Computed values

With RS-DDH, we obtain for Cu2ZnSiS4 [Pmn21] (+1.5% uniaxial strain along [001]) a calculated band gap of 2.64 eV. When unstrained Cu2ZnSiS4 (orthorhombic, wurtzite-derived, Pmn21) is measured, the band gap is 3.25 eV.
With DFT (LDA), we obtain for scandium germanide (Sc3Ge) [#221] a calculated band gap of 0.00 eV.
Calculations on MnFe2Si3 [Cmmm] with PBEsol+DMFT yield a calculated band gap of 0.00 eV.
With r2SCAN+rVV10, we obtain for CoNiGe2Si2 [#160] a calculated band gap of 0.00 eV.